{"compound": "a 2-atom Fe cluster on monolayer h-BN", "system": "lowest flat-lying form", "method": "r2SCAN+rVV10", "d_min(Fe-Fe) in the cluster [Å]": 2.13, "nearest-neighbour distance to surface N [Å]": 2.12, "net atomic charge summed over the cluster, Bader method [e]": 0.36, "net Hirshfeld spin moment of the cluster [Bohr magnetons]": 6.2, "cluster/support interaction energy with the isolated cluster kept at its adsorbed geometry (positive for attraction) [eV]": 0.59}